Simulation summary

With DFT (r2SCAN), we obtain for Si at the interface of a Σ7 (0001) twist bicrystal of hcp Ru (substitutional at Ru site, 0.75 solute atoms/nm²) a nearest-neighbour Si–Ru spacing (minimum) of 2.40 Å, a silicon solute charge by Bader partitioning of 0.44 e and an expansion normal to the boundary relative to the clean boundary of -0.01 Å.
With ωB97M-V/SMD//B3LYP-D4 with no outer waters, we obtain for aqueous [Fe(C2H2N3)(H2O)5]⁺ (octahedral, quintet, ligand bound by 1 ring N; ligand, in any protonation state: 1,2,4-triazole) a HOMO eigenvalue of -8.671 eV, an E(LUMO) (may correspond to a diffuse state) of 0.472 eV, an implicit-solvent free energy of solvation of -378.6 kJ/mol and an electric dipole moment μ (centre-of-mass origin) of 16.51 D.